intermetallic LaMg5Ir2(100) slab (space group Immm), top layer LaMg5Ir2, then LaMg5Ir2 by r2SCAN meta-GGA => outward displacement of the outermost La atoms relative to the slab centre -0.36 angstrom, outward displacement of the outermost Ir atoms relative to the slab centre -0.20 angstrom
CsYP2O7(110) slab (space group P21/c), top layer O, then CsO and Cs by r2SCAN meta-GGA => energy of occupied surface states above the valence band maximum 0.69 eV, energy of the lowest unoccupied surface state below the CBM 0.24 eV, mean tensile surface stress (τ_11 + τ_22)/2 0.4 N/m